Computed values

1. amorphous InGaZnO4, O atom (bonded to 1 In, 1 Ga and 2 Zn; 3.34 Å from the defect) at an O vacancy (charge +2; the missing O was bonded to 1 Ga and 2 Zn; nearest metals Zn at 2.3 Å, Zn at 3.0 Å, Ga at 3.4 Å, Zn at 3.5 Å and Ga at 3.6 Å): DFT-r2SCAN (remark: such values missed their lab check; a learned potential made the glass; includes a lasting rearrangement of the glass) quadrupole coupling C_Q of ¹⁷O -2.45 MHz, field-gradient asymmetry η 0.69